{"formula": "elementary step RuOF* + * → RuO* + F* on Ru(0001)", "xc": "harmonic transition-state theory on rev-vdW-DF2", "remark": "this method missed its lab check on barriers", "log10 of the forward rate coefficient in s⁻¹ at 200 °C": 4.0, "log10 of the forward rate coefficient in s⁻¹ at 300 °C": 5.5, "log10 of the forward rate coefficient in s⁻¹ at 400 °C": 6.6, "log10 of the backward rate constant in site⁻¹ s⁻¹ at 300 °C and unit coverages": 8.6}